Computed values

With a mean-field microkinetic model on rev-vdW-DF2 (worse than guessing on published processes), we obtain for molybdenum thermal ALD on the Mo(110) surface by alternating MoF5 and H2O pulses (doses: 10 Pa for 2 s then 100 Pa for 10 s, with 5 s purges) (remark: this model missed its lab check; saturation is unsure, as dense layers rebuild the surface; no growth of Mo; that may be false, as this functional puts deposition too far uphill; the outcome rests on a by-product's vapour pressure, which is very unsure) a net Mo growth per cycle at 100 °C of 0.021 atoms/nm².